Computed values

Calculations on silicon carbide (SiC) [Imm2] (-0.8% biaxial strain in the (100) plane) with mTASK yield a computed lowest direct bandgap of 2.326 eV. In the lab, unstrained SiC (3C, F-43m) shows a smallest direct gap of 5.8 eV (X5v-X1c critical point transition, assigned with band calculation, reflectivity). Calculations on ordered ScSe0.5Te0.5 [R3m] with r2SCAN yield a density of 5.327 g/cc, a ⟨dNN⟩ of 2.817 Å, a lattice parameter along the a axis of 3.874 Å, a cell length c of 21.33 Å and an average distance from the Te site to its 6 nearest neighbors of 2.921 Å. With PBEsol, we obtain for spinel Ti2MgO4 (+2% uniaxial strain along [001], other dimensions held) a wavenumber of the lowest-lying optical phonon at the Brillouin zone centre (negative if imaginary) of 172.3 cm^-1. With HSE06, we obtain for BiCdInBr6 [P312] a V/N of 37.5 Å³/atom. With LDA (VWN), we obtain for YSeI [Pmmn] (-3% biaxial strain in the (001) plane) a computed lowest direct bandgap of 1.897 eV. Calculations on AgSrSi3 [I4mm] (+2.4% biaxial strain in the (110) plane, other dimensions held) with PBEsol (remark: without LO-TO splitting) yield a highest Γ-point phonon frequency of 331 cm^-1. With MS-B86bl, we obtain for TiHf2S3Se3 [R3] a computed lowest direct bandgap of 0.996 eV. With AM05, we obtain for BaCdCu2P2 [P-3m1] a DOS near EF (about ±0.2 eV) of 0.157 states/eV per atom. With TM, we obtain for MoNbCN [R3m] a V/N of 10.7 Å³/atom. Calculations on Al2In2N3P [Pmm2] (on the lattice of Ga2Al2N3P) with r2SCAN yield a ⟨dNN⟩ of 1.960 Å and an average distance from the In site to its 3 nearest neighbors of 2.083 Å. With r2SCAN+D3(BJ), we obtain for Bi2ScNaO6 [R3] (+3% biaxial strain in the (0001) plane, other dimensions held) a computed lowest direct bandgap of 0.929 eV. With MEAM (force field), we obtain for Ni2Ti [Cmcm] (+2% uniaxial strain along [010]) (remark: doubtful: it relaxed to a cell whose proportions differ from the given one's by over 8%) a V/N of 12.9 Å³/atom. With PBEsol, we obtain for Zn2RbBO3Cl2 [R32] (at 3 GPa) a static dielectric constant of 5.1. Calculations on Au2Ba4AsP [P2/m] with PET-MAD-S 1.6 (machine-learned potential) yield a formation enthalpy of -1.10 eV atom⁻¹. With PBEsol, we obtain for InCu2 [Fd-3m] a DOS near EF (about ±0.2 eV) of 0.234 states/eV per atom, an isotropically averaged Drude plasma energy of 6.406 eV and a bulk resistivity × MFP, directional mean of 12.24 10⁻¹⁶ Ω m². Calculations on Al2PdRu [Fm-3m] with revTPSS yield a computed energy gap of 0.00 eV.